First-principles data

compound  space group  method  remark  result
AlAs0.375P0.625/GaP on GaAs0.875P0.125(001)  -  HSE06 with spin–orbit coupling  -  electron barrier from the first layer into the second 0.210 eV; hole barrier from the first layer into the second -0.473 eV; theoretical first layer's gap 1.94 eV; theoretical second layer's gap 1.68 eV
InTaO₄(110)/MnTiO₃(101̄4) interface  -  r2SCAN+rVV10  -  work of separation 1.75 J/m²; shortest distance across 2.01 Å; interface dipole 0.378 eV
In(101)/YRh₂(111) interface, lattice match 3  -  r2SCAN+rVV10  -  work of separation 2.95 J/m²; shortest distance across 2.60 Å; contact potential 0.629 eV
RbTmS₂(101̄4) on WSe₂(0001)  -  r2SCAN+rVV10 with HSE06 band edges  4f levels left out  valence offset (film less substrate) -0.174 eV; conduction offset (film less substrate) 1.59 eV
Sc₅Ge₃(0001)/GaP(111)B interface  -  r2SCAN+rVV10  -  shortest distance across 2.49 Å; interface dipole -1.39 eV
NiSi₂(110)/ML WSSe (Se side down) contact  -  r2SCAN+rVV10 with HSE06 band edges  this method failed a lab check: a barrier's change between two contacts, against spectra  electron barrier 1.47 eV; hole barrier 0.461 eV
hexagonal MoS₂(0001)/SnO₂(100) interface, lattice match 2  -  r2SCAN+rVV10  -  work of separation 0.323 J/m²; shortest distance across 3.00 Å; interface dipole -0.598 eV
InP(100) covered by Mo₂N(001)  -  r2SCAN+rVV10 with HSE06 band edges  this method failed a lab check: a barrier's change between two metals on one substrate  electron barrier 0.521 eV; hole barrier 0.861 eV
ScTi₃N₄  Cmmm  DFT (r2SCAN)  -  net magnetic moment 0.0 μB/atom
YOF(0001) on NaYS₂(0001)  -  r2SCAN+rVV10 with HSE06 band edges  -  valence offset (film less substrate) -1.92 eV; conduction offset (film less substrate) 1.56 eV
NbPd₃(001)/Zn₃P₂(001) interface  -  r2SCAN+rVV10  this method failed a lab check: work of separation  work of separation 2.78 J/m²
Cu₆Sn₅(001)/Sr₃SiO₅(100) interface  -  r2SCAN+rVV10  -  shortest distance across 1.93 Å; interface dipole 2.34 eV
P-3m1 BaMg2P2(10-11) on I-42d CuInS2(103)  -  r2SCAN+rVV10 with HSE06 band edges  -  valence offset (film less substrate) -0.473 eV; conduction offset (film less substrate) 0.0955 eV
BiOF(001) on cubic CdS(100)  -  r2SCAN+rVV10 with HSE06 band edges  -  valence offset (film less substrate) -1.77 eV; conduction offset (film less substrate) 0.320 eV
ZrPdGe  Pnma  DFT (r2SCAN)  -  shear modulus 83 GPa; Young's modulus 212 GPa
Ar(110)/trigonal GeO₂(101̄0) interface  -  r2SCAN+rVV10  -  shortest distance across 3.33 Å; interface dipole -0.0980 eV